Calculations on the (010) surface of V3Ga (Cmmm) (8.3 Å film) with MACE-MPA-0 (machine-learned potential) yield a surface energy σ of 1.81 J m⁻².

With DFT-PBEsol, we obtain for the (11-20) surface plane of δ-WN (10.0 Å thin film) a surface energy σ of 2.08 J m⁻².

With PET-OMat-S (machine-learned potential), we obtain for the (010) surface plane of Ni2SiGe (Pmc2_1, #26) (11.3 Å thin film) a surface energy σ of 1.79 J m⁻².

With DFT-PBEsol, we obtain for the (11-20) surface of InAlNSb (P3m1) (3.9 Å film) a surface energy σ of 0.24 J m⁻².

With DFT-PBE, we obtain for the (010) surface plane of AuAlC2N4 (C2/m, #12) (6.3 Å thin film) a surface energy σ of -0.09 J m⁻².

Calculations on the (100) surface of Al2O3 (Pbcn) (3.5 Å film) with DFT-r2SCAN (remark: doubtful: it includes the strain energy of another functional's geometry) yield a surface energy σ of 1.70 J m⁻². As measured, Al2O3 (phase not stated) has a mean surface energy of 0.9 J/m².

Calculations on the (11-20) surface plane of Ga3Al2P2As3 (R3m, #160) (4.0 Å thin film) with DFT-PBE yield a surface energy σ of 0.52 J m⁻².

With rev-vdW-DF2, we obtain for the (11-20) surface of WC-type MoN (P-6m2) (7.1 Å film) a surface energy σ of 2.42 J m⁻².